DFT results

Crystal; Space group; System; Functional; Remark; Result
a-Si3N4 surface bearing 4.3 NH2 groups and 4.3 NH groups per nm²; -; reaction NH2* + OctSH → C8H17S* + NH3 (OctSH = 1-octanethiol), A = 2.33 nm², P = 10 Pa; transition-state theory on HSE06-D3(BJ)//r2SCAN+rVV10; "not checked against measurements; its edge-sharing tetrahedra may be unusually reactive; one patch of a glass that a learned potential made; the slab has a lower form"; "Arrhenius-form activation energy for release of the gaseous product from the surface at 250 °C 0.43 eV; log10 of the rate coefficient for desorption of the gaseous product in s⁻¹ at 250 °C 10.6"
hydroxylated monoclinic ZrO2(-111), with 4.5 bridging OH per nm²; -; Hf(NO3)4 adsorbed, 1.33 nm² cell; ωB97M-V//r2SCAN+rVV10; "not checked against measurements; includes a rearrangement of the surface; the adsorbed molecule has a nearly broken bond"; adsorption energy for molecular (undissociated) adsorption, negative if favourable -3.94 eV
bare Si(100), with buckled dimers (p(2×2)); -; Ta atom (bonded to 5 F, and to Si of the surface) of intact adsorbed TaF5, coverage 0.85 per nm²; r2SCAN on r2SCAN+rVV10 geometries; "partly dissociated, with a bond stretched by over 18%; less sure, as electrons probably drifted into a level that the hole pulls down"; "final-state Bader charge of Ta, including the core-hole charge 2.50 e; Bader electrons gained by the adsorbate upon core-hole creation (overestimates the charge transfer) 0.82"
baddeleyite-type HfO2; -; Co replacing Hf, net magnetization 4 μB (q = -1), 3 μB (q = -2); HISS; this method missed its lab check; "E(-/2-) - E_VBM 2.42 eV; E_CBM - E(-/2-) 4.15 eV"
rhombohedral ZnInGaO4; R3m, No. 160; Er replacing Zn, each chemical potential set to the energy per atom of the pure element; HSE06; "the guest's 4f shell is frozen; not checked against measurements"; "defect formation energy at mid-gap -5.27 eV; q minimizing the formation energy E_f(q) at E_F = E_g/2 above the VBM 1 e; formation energy (charge +1, Fermi level at VBM) -6.79 eV"
amorphous SiO2 with 4.1 OH per nm²; -; "Mo(CO)6 adsorbed on a full inhibitor layer of CF3COOH (bound by CF3COOH + OH* → C2O2F3* + H2O; 3.4 per nm²), less one molecule per cell,, 1.45 nm² cell, gas at 10 Pa"; transition-state theory on HSE06-D3(BJ)//r2SCAN+rVV10; "not checked against measurements; one patch of a glass that a learned potential made; the slab has a lower form; with estimated vibrations"; log10 of the equilibrium fractional coverage of the molecular (non-dissociated) precursor state at 250 °C, ignoring its reactions -7.4
splitting of Ru(PF2)2* into co-products Ru(PF2)* and PF2* on the (0001) face of ruthenium; -; -; harmonic transition-state theory on RPBE//rev-vdW-DF2; the saddle has no imaginary mode on a rigid slab; "log10 of the rate constant of the forward reaction in s⁻¹ at 200 °C 9.4; log10 of the rate constant of the forward reaction in s⁻¹ at 300 °C 9.9; log10 of the rate constant of the forward reaction in s⁻¹ at 400 °C 10.3; log10 of the backward rate constant in site⁻¹ s⁻¹ at 300 °C and unit coverages 11.1"
cleavage of the Si–Si bond in the Si cluster model Si(OH)3-SiH2OH by aqueous HF2⁻; -; associative pathway, 3 additional explicit waters, etchant concentration 1 mol/L; DLPNO-CCSD(T)/CBS//B3LYP-D4 plus ωB97M-V/SMD solvation; "this method missed its lab check; the change with temperature is unreliable"; log₁₀(k_TST/s⁻¹) per bond (80 °C, [etchant] = 1 M) 0.7
isolated system of one neutral bromine atom and one neutral xenon atom; -; lowest-energy electronic solution found; scalar-relativistic r2SCAN; -; "highest occupied molecular orbital (HOMO) energy at r = 1.3 Å -2.26 eV; highest occupied molecular orbital (HOMO) energy at r = 1.4 Å -2.21 eV; highest occupied molecular orbital (HOMO) energy at r = 1.5 Å -2.17 eV; highest occupied molecular orbital (HOMO) energy at r = 1.6 Å -2.12 eV; highest occupied molecular orbital (HOMO) energy at r = 1.8 Å -2.21 eV; highest occupied molecular orbital (HOMO) energy at r = 2 Å -3.17 eV"
CoSi2 thermal ALD (Co(acac)2/purge/SiH4/purge/H2/purge) on the Si-terminated (111) surface of CoSi2; -; doses: 10 Pa for 2 s then 100 Pa for 10 s then 100 Pa for 10 s, with 5 s purges, acac: acetylacetonate; a mean-field microkinetic model on RPBE//rev-vdW-DF2 (worse than guessing on published processes); "this model missed its lab check; growth from the precursor alone may be false; the model has no sink for the precursor's carbon, so any that stays limits growth; saturation is unsure, as dense layers rebuild the surface; no growth of CoSi2; that may be false, as this functional puts deposition too far uphill; not yet steady"; "net GPC (Co, 100 °C) 0.00 atoms/nm²; net GPC (Si, 100 °C) 0.00 atoms/nm²"
non-crystalline In–Ga–Zn oxide with [In]:[Ga]:[Zn] = 1:1:4; -; "O atom (bonded to 1 Ga and 3 Zn; 2.79 Å from the defect) at an O vacancy holding one H (charge -1; as H on metal; the missing O was bonded to 4 Zn; nearest metals Zn at 1.1 Å, Zn at 1.6 Å, Zn at 2.2 Å, Zn at 3.2 Å and Zn at 3.3 Å)"; r2SCAN; "not checked against measurements; a learned potential made the glass; metals trap two of the electrons, and in HSE06 such forms are almost never as stable as charge +1; includes a lasting rearrangement of the glass; without the cell's charged background, about 0.2 eV higher per unit of positive charge; with the core hole its sign may differ"; "initial-state O 1s binding energy relative to the average for oxygen in the defect-free film 0.31 eV; defect-induced initial-state shift in the O 1s binding energy of the same atom 0.33 eV"
tetragonal Y5Al3C4; P4/mbm, No. 127; cell and coordinates from the r²SCAN meta-GGA; r2SCAN+SOC + Boltzmann transport with a constant relaxation time; the same calculation in r2SCAN missed its lab check on Hall coefficients for a constant mean free path; "ordinary low-field Hall coefficient R_H for B ∥ a at 295 K (negative for electrons) -7.00 ×10⁻¹⁰ m³/C; ordinary Hall coefficient R_0 in the low-field limit (T = 295 K, H ∥ c, negative for electrons) -17.4 ×10⁻¹⁰ m³/C; ordinary R_H at 295 K (low-field limit, directional average, negative if electron-like) -10.5 ×10⁻¹⁰ m³/C"
cubic Mo; Im-3m, No. 229; Pb substituting for Mo at the unstable stacking fault for 1/2[11-1] slip on (112); r2SCAN; not checked against measurements; ΔE_seg (site adjacent to the fault plane, nearest position, negative = segregation favored) -1.162 eV
a free-standing (010) film of 4 cation layers cut from brookite (Pbca) TiO2; -; indexed on a 9.2 × 5.4 × 5.1 Å cell, bare; r2SCAN+rVV10; not checked against measurements; "effective co-ordination number of cation layer 1, counting inwards from each face and averaging the two 4.5; effective co-ordination number of cation layer 2, counting inwards from each face and averaging the two 5.5"
θ-Al2O3; -; F replacing O, charge 0, spin 1/2, on the O site with 3 Al at a mean 1.79 Å, about Cs symmetry, nucleus: O with 3 Al at 1.75 to 1.87 Å, 1.75 Å from the atom with the most spin, mean of 2 alike; HSE06; this charge is never the stable one; "isotropic ¹⁷O HFCC -69.0 MHz; b(¹⁷O) in A∥ = a + 2b -6.31 MHz; eQV_zz/h at the ¹⁷O nucleus 2.69 MHz; EFG asymmetry (V_xx − V_yy)/V_zz 0.06; atomic spin population (Voronoi partitioning) 0.051 electrons; PAW-sphere s spin population of the atom 0.008 electrons"
reaction SiF2BrI(g) + e⁻ → SiF2I⁺(g) + Br⁻(g) + e⁻; -; -; r2SCAN-D4//ωB97X-D3(BJ); not checked against measurements; minimum energy thermochemically required for the reaction at 0 K 8.86 eV